DFT results

[r2SCAN with semicore states] low-density non-crystalline InGaZnO4 (mass density 5.53 g/cm³), O atom (bonded to 2 In and 1 Ga at 1.86 to 2.14 Å), defect-free quenched configuration #6 (remark: such values missed their lab check; a learned potential made the glass): quadrupole coupling C_Q of ¹⁷O = 4.79 MHz
[HSE06 on r2SCAN geometries] amorphous ternary oxide containing gallium and zinc in a mole ratio of 2 to 1, O atom (bonded to 2 Ga and 1 Zn at 1.85 to 1.94 Å), defect-free quenched configuration #1 (remark: such values missed their lab check; a learned potential made the glass): quadrupole coupling C_Q of ¹⁷O = 5.90 MHz
[HSE06 on r2SCAN geometries] amorphous oxide with a metal composition of In:Ga:Zn = 10:1:1, O atom (bonded to 3 In and 1 Ga at 2.04 to 2.30 Å), defect-free quenched configuration #3 (remark: such values missed their lab check; a learned potential made the glass): quadrupole coupling C_Q of ¹⁷O = 0.57 MHz
[LAK on r2SCAN geometries] amorphous ternary oxide containing indium and zinc in a mole ratio of 2 to 1, O atom (bonded to 4 In; 3.08 Å from the defect) at an O vacancy holding two H (charge 0; as two H on metals; the missing O was bonded to 4 In; nearest metals In at 2.1 Å, In at 2.2 Å, In at 2.7 Å, In at 3.0 Å and In at 3.5 Å) (remark: such values missed their lab check; a learned potential made the glass; the structure isn't a minimum in HSE06): quadrupole coupling C_Q of ¹⁷O = -2.08 MHz
[r²SCAN] amorphous ternary oxide containing gallium and zinc in a mole ratio of 5 to 1, O atom (bonded to 2 Ga and 1 Zn; 2.08 Å from the defect) at interstitial H (charge +1; as a hydroxyl; nearest metals Ga at 2.5 Å, Ga at 2.5 Å, Zn at 2.6 Å, Zn at 2.9 Å and Ga at 3.1 Å) (remark: such values missed their lab check; a learned potential made the glass): quadrupole coupling C_Q of ¹⁷O = 5.19 MHz, field-gradient asymmetry η = 0.36
[LAK on r2SCAN geometries] amorphous oxide with a metal composition of In:Ga:Zn = 1:2:1, O atom (bonded to 1 Ga and 2 Zn; 3.62 Å from the defect) at an O vacancy (charge +2; the missing O was bonded to 1 In, 2 Ga and 1 Zn; nearest metals Ga at 2.4 Å, Zn at 2.5 Å, In at 2.5 Å, Ga at 2.8 Å and Ga at 3.6 Å) (remark: such values missed their lab check; a learned potential made the glass): quadrupole coupling C_Q of ¹⁷O = 5.29 MHz
[LAK on r2SCAN geometries] amorphous oxide with a metal composition of In:Ga:Zn = 3:1:1, O atom (bonded to 3 In and 1 Zn; 3.33 Å from the defect) at an O vacancy (charge 0; the missing O was bonded to 2 In and 2 Zn; nearest metals In at 1.8 Å, Zn at 2.0 Å, Zn at 2.1 Å, In at 2.4 Å and Zn at 3.2 Å) (remark: such values missed their lab check; a learned potential made the glass): quadrupole coupling C_Q of ¹⁷O = 2.02 MHz
[HSE06 on r2SCAN geometries] amorphous oxide with a metal composition of In:Ga:Zn = 4:2:3, O atom (bonded to 1 In, 1 Ga and 1 Zn at 1.79 to 2.03 Å), defect-free quenched configuration #4 (remark: such values missed their lab check; a learned potential made the glass): quadrupole coupling C_Q of ¹⁷O = 3.81 MHz
[HSE06 on r2SCAN geometries] amorphous oxide with a metal composition of In:Ga:Zn = 1:3:2, O atom (bonded to 1 In, 1 Ga and 1 Zn; 2.96 Å from the defect) at an O vacancy (charge +2; the missing O was bonded to 2 In, 1 Ga and 1 Zn; nearest metals Ga at 2.1 Å, In at 2.3 Å, Zn at 2.5 Å, In at 2.7 Å and Ga at 3.6 Å) (remark: such values missed their lab check; a learned potential made the glass; includes a lasting rearrangement of the glass): quadrupole coupling C_Q of ¹⁷O = 4.36 MHz
[r²SCAN] amorphous In-Ga oxide (In:Ga = 3:1), O atom (bonded to 4 In; 3.74 Å from the defect) at an O vacancy (charge 0; the missing O was bonded to 3 In and 1 Ga; nearest metals In at 1.9 Å, In at 2.2 Å, In at 2.5 Å, Ga at 3.1 Å and Ga at 3.5 Å) (remark: such values missed their lab check; a learned potential made the glass; it may ionize in a larger cell; includes a lasting rearrangement of the glass; the sign means little, as η is near 1): quadrupole coupling C_Q of ¹⁷O = 2.29 MHz, field-gradient asymmetry η = 0.93
[r²SCAN] amorphous ternary oxide containing indium and gallium in a mole ratio of 1 to 5, O atom (bonded to 3 Ga; 3.59 Å from the defect) at interstitial H (charge -1; as H on metal; nearest metals Ga at 1.6 Å, In at 2.5 Å, Ga at 3.0 Å, Ga at 3.2 Å and Ga at 3.5 Å) (remark: such values missed their lab check; a learned potential made the glass; usually not the lowest form at this charge): quadrupole coupling C_Q of ¹⁷O = 5.05 MHz, field-gradient asymmetry η = 0.54
[r²SCAN] amorphous oxide with a metal composition of In:Ga:Zn = 2:2:1, O atom (of a hydroxyl; neighbours Zn at 2.02 Å (which has 4 O), In at 2.12 Å (5 O); H at 0.978 Å; 0.98 Å from the defect) at interstitial H (charge +1; as a hydroxyl; nearest metals Zn at 2.4 Å, In at 2.4 Å, Zn at 2.6 Å, Ga at 2.7 Å and Zn at 2.9 Å) (remark: such values missed their lab check; a learned potential made the glass): quadrupole coupling C_Q of ¹⁷O = 6.68 MHz, field-gradient asymmetry η = 0.55
[LAK on r2SCAN geometries] amorphous In-Ga-Zn oxide (In:Ga:Zn = 1:1:2), O atom (neighbours Ga at 1.89 Å (which has 4 O), Zn at 1.97 Å (4 O), Zn at 2.01 Å (4 O), Zn at 2.04 Å (4 O); 2.21 Å from the defect) at an O vacancy (charge +2; the missing O was bonded to 2 Ga and 1 Zn; nearest metals Ga at 1.7 Å, Zn at 1.9 Å, Ga at 1.9 Å, Zn at 3.3 Å and In at 3.3 Å) (remark: such values missed their lab check; a learned potential made the glass; the structure isn't a minimum in HSE06; includes a lasting rearrangement of the glass): quadrupole coupling C_Q of ¹⁷O = 2.38 MHz, field-gradient asymmetry η = 0.53
[r²SCAN] amorphous ternary oxide containing indium and zinc in a mole ratio of 1 to 1, O atom (bonded to 4 In; 2.97 Å from the defect) at an O vacancy holding one H (charge +1; as H on metal; the missing O was bonded to 2 In and 1 Zn; nearest metals Zn at 1.9 Å, In at 1.9 Å, In at 2.1 Å, Zn at 3.4 Å and Zn at 3.5 Å) (remark: such values missed their lab check; a learned potential made the glass): quadrupole coupling C_Q of ¹⁷O = 0.69 MHz, field-gradient asymmetry η = 0.69
[HSE06 on r2SCAN geometries] amorphous oxide with a metal composition of In:Ga:Zn = 5:1:3, O atom (bonded to 3 In and 1 Zn; 2.57 Å from the defect) at an O vacancy (charge +2; the missing O was bonded to 3 In and 1 Ga; nearest metals In at 2.3 Å, In at 2.3 Å, Ga at 2.5 Å, In at 2.6 Å and In at 3.4 Å) (remark: such values missed their lab check; a learned potential made the glass): quadrupole coupling C_Q of ¹⁷O = 4.40 MHz
[LAK on r2SCAN geometries] amorphous In-Ga-Zn oxide (In:Ga:Zn = 2:1:1), O atom (bonded to 2 In and 1 Ga; 2.78 Å from the defect) at interstitial H (charge -1; as a hydroxyl; nearest metals In at 2.8 Å, In at 2.8 Å, In at 2.9 Å, In at 3.0 Å and In at 3.1 Å) (remark: such values missed their lab check; a learned potential made the glass; it may ionize in a larger cell; metals trap two of the electrons, and in HSE06 such forms are almost never as stable as charge +1; includes a lasting rearrangement of the glass): quadrupole coupling C_Q of ¹⁷O = 4.98 MHz
[HSE06 on r2SCAN geometries] amorphous oxide with a metal composition of In:Ga:Zn = 1:4:1, O atom (bonded to 1 In, 2 Ga and 1 Zn; 2.47 Å from the defect) at an O vacancy (charge +2; the missing O was bonded to 3 Ga; nearest metals Ga at 1.8 Å, Ga at 2.1 Å, Ga at 2.3 Å, In at 2.8 Å and Ga at 3.3 Å) (remark: such values missed their lab check; a learned potential made the glass; includes a lasting rearrangement of the glass): quadrupole coupling C_Q of ¹⁷O = 3.81 MHz
[HSE06 on r2SCAN geometries] amorphous In-Ga-Zn oxide (In:Ga:Zn = 1:1:4), O atom (bonded to 1 Ga and 2 Zn; 3.29 Å from the defect) at an O vacancy holding one H (charge +1; as H on metal; the missing O was bonded to 1 Ga and 2 Zn; nearest metals Zn at 1.9 Å, Ga at 1.9 Å, Zn at 2.3 Å, Zn at 3.5 Å and In at 3.6 Å) (remark: such values missed their lab check; a learned potential made the glass): quadrupole coupling C_Q of ¹⁷O = 5.88 MHz
[HSE06 on r2SCAN geometries] amorphous ternary oxide containing gallium and zinc in a mole ratio of 1 to 2, O atom (bonded to 1 Ga and 2 Zn; 3.44 Å from the defect) at an O vacancy holding one H (charge -1; as H on metal; the missing O was bonded to 4 Zn; nearest metals Zn at 1.6 Å, Zn at 1.8 Å, Zn at 1.9 Å, Zn at 2.1 Å and Zn at 2.9 Å) (remark: such values missed their lab check; a learned potential made the glass; it may ionize in a larger cell; metals trap two of the electrons, and in HSE06 such forms are almost never as stable as charge +1): quadrupole coupling C_Q of ¹⁷O = 4.05 MHz
[r²SCAN] amorphous In-Zn oxide (In:Zn = 1:2), O atom (bonded to 3 In and 1 Zn; 3.07 Å from the defect) at interstitial H (charge -1; as H on metal; nearest metals In at 1.9 Å, In at 1.9 Å, In at 3.1 Å, Zn at 3.1 Å and Zn at 3.2 Å) (remark: such values missed their lab check; a learned potential made the glass; usually not the lowest form at this charge): quadrupole coupling C_Q of ¹⁷O = 1.72 MHz, field-gradient asymmetry η = 0.47
[HSE06 on r2SCAN geometries] amorphous oxide with a metal composition of In:Ga:Zn = 5:1:6, O atom (bonded to 1 In, 1 Ga and 2 Zn; 2.59 Å from the defect) at an O vacancy holding one H (charge -1; as H on metal; the missing O was bonded to 1 In, 1 Ga and 1 Zn; nearest metals In at 1.7 Å, In at 2.0 Å, In at 2.3 Å, Zn at 2.3 Å and Zn at 3.7 Å) (remark: such values missed their lab check; a learned potential made the glass; the structure isn't a minimum in HSE06; metals trap two of the electrons, and in HSE06 such forms are almost never as stable as charge +1; the sign means little, as η is near 1): quadrupole coupling C_Q of ¹⁷O = 2.58 MHz
[HSE06 on r2SCAN geometries] amorphous ternary oxide containing indium and zinc in a mole ratio of 1 to 3, O atom (bonded to 4 Zn at 1.87 to 2.26 Å), defect-free quenched configuration #3 (remark: such values missed their lab check; a learned potential made the glass): quadrupole coupling C_Q of ¹⁷O = 1.83 MHz
[LAK on r2SCAN geometries] amorphous ternary oxide containing indium and gallium in a mole ratio of 1 to 2, O atom (bonded to 1 In and 2 Ga; 3.42 Å from the defect) at interstitial H (charge +1; as a hydroxyl; nearest metals Ga at 2.4 Å, In at 2.5 Å, Ga at 2.6 Å, In at 2.7 Å and Ga at 2.8 Å) (remark: such values missed their lab check; a learned potential made the glass): quadrupole coupling C_Q of ¹⁷O = 4.59 MHz
[r2SCAN with semicore states] amorphous In-Ga-Zn oxide (In:Ga:Zn = 1:3:6), O atom (bonded to 1 Ga and 2 Zn at 1.81 to 1.93 Å), defect-free, quenched sample 1 (remark: such values missed their lab check; a learned potential made the glass): quadrupole coupling C_Q of ¹⁷O = 5.11 MHz
[HSE06 on r2SCAN geometries] amorphous In2O3 (a-In2O3), O atom (bonded to 4 In; 3.11 Å from the defect) at an O vacancy holding one H (charge -1; as H on metal; the missing O was bonded to 3 In; nearest metals In at 2.1 Å, In at 2.4 Å, In at 2.5 Å, In at 3.2 Å and In at 3.6 Å) (remark: such values missed their lab check; a learned potential made the glass; it may ionize in a larger cell; metals trap two of the electrons, and in HSE06 such forms are almost never as stable as charge +1; includes a lasting rearrangement of the glass; the sign means little, as η is near 1): quadrupole coupling C_Q of ¹⁷O = 1.69 MHz
[LAK on r2SCAN geometries] amorphous oxide with a metal composition of In:Ga:Zn = 4:1:1, O atom (bonded to 3 In and 1 Zn; 2.53 Å from the defect) at an O vacancy (charge +2; the missing O was bonded to 3 In and 1 Zn; nearest metals Zn at 2.1 Å, In at 2.4 Å, In at 2.7 Å, In at 2.8 Å and Ga at 3.2 Å) (remark: such values missed their lab check; a learned potential made the glass; includes a lasting rearrangement of the glass): quadrupole coupling C_Q of ¹⁷O = 1.08 MHz
[HSE06 on r2SCAN geometries] amorphous In-Ga oxide (In:Ga = 2:1), O atom (bonded to 4 In; 3.37 Å from the defect) at an O vacancy holding one H (charge -1; as H on metal; the missing O was bonded to 2 In and 1 Ga; nearest metals In at 1.4 Å, In at 1.9 Å, Ga at 2.2 Å, In at 3.4 Å and In at 3.4 Å) (remark: such values missed their lab check; a learned potential made the glass; metals trap two of the electrons, and in HSE06 such forms are almost never as stable as charge +1): quadrupole coupling C_Q of ¹⁷O = 2.21 MHz
[HSE06 on r2SCAN geometries] amorphous oxide with a metal composition of In:Ga:Zn = 2:1:2, O atom (bonded to 2 In and 1 Ga; 3.42 Å from the defect) at an O vacancy holding one H (charge +1; as H on metal; the missing O was bonded to 1 In, 1 Ga and 1 Zn; nearest metals Ga at 1.8 Å, Zn at 1.9 Å, In at 2.2 Å, In at 3.5 Å and Ga at 3.5 Å) (remark: such values missed their lab check; a learned potential made the glass): quadrupole coupling C_Q of ¹⁷O = 5.84 MHz